1. cubic Pt (space group Fm-3m), rhenium replacing platinum at the 60-degree (1/2)⟨110⟩ dislocation, Burgers vector b = 1/2⟨110⟩, ξ = ⟨110⟩, glide on (111), linear defect density of 1 per 8.3 Å: GGA-PBEsol nearest-neighbor distance of Re at the dislocation core 2.67 Å, Löwdin charge on Re at the dislocation core 0.22 e, lowest-energy site to core center distance 5.3 Å, excess Voronoi volume of its most stable site in the clean dislocation core -1.1 %